InGaAl₂O₆ (space group R3), Sn substituting for Al (site 2 of 2), 1 of 8 replaced; GGA-PBE; unit-cell parameter a 5.127 Å; cell length c 13.92 Å; mean distance between the dopant and its 6 nearest neighbours 2.111 Å; per-atom volume change ΔV/V0 4.318 %
SrSi₆N₈ (space group Imm2), C substituting for N (site 1 of 3), 1 of 16 replaced; GGA-PBEsol; unit-cell parameter a 7.845 Å; b lattice parameter 9.401 Å; cell length c 4.829 Å; mean distance between the dopant and its 2 nearest neighbours 1.783 Å; per-atom volume change ΔV/V0 0.856 %
pyrite-type PdS2 (space group Pa-3), Cl substituting for S, 1 in 16; GGA-PBE; unit-cell parameter a 5.968 Å; mean dopant–nearest-neighbour distance 2.529 Å; per-atom volume change ΔV/V0 0.626 %
BiFeO₂S (space group P4mm); GGA-PBE; unit-cell parameter a 3.814 Å; cell length c 5.670 Å
AlHfN₂F (space group P6̄m2); GGA-PBE; unit-cell parameter a 3.337 Å; cell length c 6.111 Å
InGaAsSb (space group Pmm2), in-plane biaxial strain of -1.5%, (001)-oriented, i.e. {001} in the tetragonal setting; GGA-PBEsol; unit-cell parameter a 4.226 Å; b lattice parameter 4.260 Å; cell length c 6.217 Å
delta-Al₃Ni₂, Ga substituting for Al (11-fold site), 1 of 18 replaced; GGA-PBE; unit-cell parameter a 4.033 Å; cell length c 4.929 Å; mean distance between the dopant and its 11 nearest neighbours 2.690 Å; per-atom volume change ΔV/V0 0.090 %
Na₂Zn₂S₃ (space group P2₁/c), Pb substituting for Na, 1 of 8 replaced; GGA-PBEsol; unit-cell parameter a 6.914 Å; b lattice parameter 7.084 Å; cell length c 6.776 Å; mean distance between the dopant and its 3 nearest neighbours 2.941 Å; per-atom volume change ΔV/V0 0.630 %
CaAg (space group R3̄m); GGA-PBE; unit-cell parameter a 5.265 Å; cell length c 6.439 Å; crystallographic density Dx 4.768 g/cm^3; average distance from each atom to its closest neighbor 3.220 Å; average distance between Ca and its 8 nearest neighbours 3.223 Å
aluminum nitride (space group F4̄3m); r²SCAN; unit-cell parameter a 4.367 Å; crystallographic density Dx 3.269 g/cm^3; average distance from each atom to its closest neighbor 1.891 Å; shortest nearest-neighbor distance 1.891 Å; vs observed: a = 4.38 Å (zincblende, metastable polytype); AlN (2H, P63mc): density = 3.26 g/cm³
Ta5TiC6 (space group Cmmm), Ge substituting for C (site 1 of 4), 8.33% Ge; GGA-PBEsol; unit-cell parameter a 4.502 Å; b lattice parameter 13.47 Å; cell length c 4.500 Å; mean distance between the dopant and its 6 nearest neighbours 2.425 Å; per-atom volume change ΔV/V0 5.124 %
Y₂ScInN₄ (space group C2/m), Mg substituting for In, 1 of 4 replaced; GGA-PBEsol; unit-cell parameter a 10.89 Å; b lattice parameter 3.338 Å; cell length c 5.802 Å; mean distance between the dopant and its 6 nearest neighbours 2.354 Å; per-atom volume change ΔV/V0 -0.659 %
GaAl₂N₃ (space group R3), Fe substituting for Ga (site 1 of 2), 1 of 8 replaced; GGA-PBE; unit-cell parameter a 5.469 Å; cell length c 15.31 Å; mean distance between the dopant and its 4 nearest neighbours 1.973 Å; per-atom volume change ΔV/V0 0.058 %
SnSi4Ge5 (space group Cm), Bi substituting for Si (site 4 of 4), 1 in 12; r²SCAN; unit-cell parameter a 13.40 Å; b lattice parameter 4.040 Å; cell length c 9.875 Å; mean distance between the dopant and its 4 nearest neighbours 2.736 Å; per-atom volume change ΔV/V0 2.834 %
LiRh₂As (space group Fm3̄m), Pt substituting for Rh, 1 of 16 replaced; GGA-PBEsol; unit-cell parameter a 5.866 Å; mean distance between the dopant and its 8 nearest neighbours 2.569 Å; per-atom volume change ΔV/V0 0.807 %
SnSi₂CGe₂ (space group Imm2); GGA-PBEsol; unit-cell parameter a 3.626 Å; b lattice parameter 3.844 Å; cell length c 16.47 Å; crystallographic density Dx 4.807 g/cm^3; average distance from each atom to its closest neighbor 2.231 Å; shortest nearest-neighbor distance 2.034 Å